Calculated properties

Within GGA-PBEsol, hexagonal Ti2Nb2C3As (space group P63/mmc, no. 194) is found to have a density ρ of 6.84 g/cm^3, a signed distance to the hull of all other phases (positive above) of 43 meV/atom and a density of states at the Fermi level of 0.40 per eV per atom.
Within r²SCAN, orthorhombic BiAsO3 (space group P21212, no. 18) is found to have a density ρ of 6.52 g/cm^3, a signed distance to the hull of all other phases (positive above) of 89 meV/atom and an atomisation energy per atom of 3.99 eV per atom.
Within r²SCAN, cubic Sr3AsBr3 (space group Pm-3m, no. 221) is found to have a density ρ of 3.92 g/cm^3, a signed distance to the hull of all other phases (positive above) of -16 meV/atom and an atomisation energy per atom of 3.86 eV per atom.
Within r²SCAN, LiTaB3 (space group R-3m) is found to have a density ρ of 7.08 g/cm^3, a signed distance to the hull of all other phases (positive above) of 29 meV/atom, an atomisation energy per atom of 6.16 eV per atom and a density of states at the Fermi level of 0.21 per eV per atom.
orthorhombic CsAlO(TeO3) (space group Pna21, no. 33) was studied in r²SCAN, where its density ρ equals 4.14 g/cm^3, its signed distance to the hull of all other phases (positive above) equals 34 meV/atom and its atomisation energy per atom equals 4.64 eV per atom.
cubic ScIr2Al (space group Fm-3m, no. 225) was studied in r²SCAN, where its density ρ equals 12.72 g/cm^3, its signed distance to the hull of all other phases (positive above) equals -10 meV/atom, its atomisation energy per atom equals 6.56 eV per atom and its density of states at the Fermi level equals 0.06 per eV per atom.
triclinic Li15CuNi4(PO4)8 (space group P1, no. 1) was studied in r2SCAN+U, where its density ρ equals 2.98 g/cm^3 and its signed distance to the hull of all other phases (positive above) equals 43 meV/atom.
orthorhombic AlGeTaO6 (space group Pbcn, no. 60) was studied in r²SCAN, where its density ρ equals 7.08 g/cm^3, its signed distance to the hull of all other phases (positive above) equals 23 meV/atom and its atomisation energy per atom equals 6.30 eV per atom.
Na7Nb8O24 (space group R3) was studied in r²SCAN, where its density ρ equals 4.46 g/cm^3, its signed distance to the hull of all other phases (positive above) equals 40 meV/atom, its atomisation energy per atom equals 5.94 eV per atom and its density of states at the Fermi level equals 0.32 per eV per atom.
orthorhombic LiPt (space group Cmcm, no. 63) was studied in r²SCAN, where its density ρ equals 11.17 g/cm^3, its signed distance to the hull of all other phases (positive above) equals 291 meV/atom, its atomisation energy per atom equals 3.98 eV per atom and its density of states at the Fermi level equals 0.66 per eV per atom.
La3Mg3Ni2Ga (space group P-62m) was studied in GGA-PBEsol, where its density ρ equals 5.63 g/cm^3 and its density of states at the Fermi level equals 0.56 per eV per atom.
tetragonal SmPd5Si (space group P4/mmm, no. 123) was studied in r²SCAN, where its density ρ equals 10.16 g/cm^3, its signed distance to the hull of all other phases (positive above) equals 12 meV/atom and its density of states at the Fermi level equals 0.13 per eV per atom.